## Mg5 Se2 Te3 (I-4m2)
RPBE results
conduction-band effective mass: 0.20 m0